Calculated properties

* TiN(111) surface with a full O monolayer at bulk-continuation N sites, one in three O present as O-H, full inhibitor layer of bis(dimethylamino)dimethylsilane (bound by SiMe2(NMe2)2 + H* → SiC4H12N* + C2H7N), 1.62 nm² cell, 1.8 molecules per nm²: r2SCAN+rVV10 (remark: sensitive to the site; some protons have moved; this layer may not form) diameter of the largest hole left once the weakest-bound molecule is removed 6.5 Å, van der Waals surface coverage 0.78, widest opening diameter 3.2 Å, ⟨z_top⟩ of the adsorbed molecules relative to the surface 3.9 Å
* gas-phase reaction Sn(OiPr)4 → Sn(OiPr)3 + OiPr: ωB97M(2)//PBE0-D3(BJ) (remark: not checked against measurements) bond dissociation energy at 298 K (as an enthalpy) 332.3 kJ/mol